cubic Cu(111)/orthorhombic Ca3GeO(100), lattice match 2 / r²SCAN+rVV10 / shortest interfacial contact distance: 2.55 Å / interface dipole potential step ΔV: 2.68 eV
tetragonal YSi2(101)/hexagonal ZnO(11-20) / r²SCAN+rVV10 (remark: this method failed a lab check: work of separation) / separation work: 1.84 J m⁻²
Cu2WS4/WSe2 van der Waals heterostructure / r²SCAN+rVV10 with HSE06 band edges / conduction band discontinuity ΔEc (positive if higher in Cu2WS4): -0.315 eV
cubic Al(100)/orthorhombic Si2N2O(110), lattice match 4 / r²SCAN+rVV10 (remark: this method failed a lab check: work of separation) / separation work: 1.55 J m⁻²